Calculated properties

hexagonal PtSn, (0001) biaxial strain, ε = -1.5% by PET-OMat-S (machine-learned potential) (remark: without LO-TO splitting) -> top zone-centre optical mode 175 1/cm